DFT results

* Ca3Ir4Si4 [Immm], 193Ir Mössbauer spectrum: DFT-r2SCAN mean IS (vs. metallic Ir) 0.74 mm/s
* PaInTlBr6 [P-31c, #163]: r2SCAN+rVV10 conduction-band effective mass parallel to the ab plane 26 mₑ, effective electron mass in the c direction 28 mₑ
* GaCu2Ti3 [P4/mmm, #123]: DFT-r2SCAN absorptive part ε_2 of the interband dielectric function averaged from 800 to 2500 nm 34
* Zn4Au3 [R-3m, #166]: DFT-r2SCAN gold 5d occupation number per atom 9.8, centre of gravity of the occupied Au 5d states with respect to the Fermi energy -5.24 eV, zinc 3d occupation number per atom 10, centre of gravity of the occupied Zn 3d states with respect to the Fermi energy -7.70 eV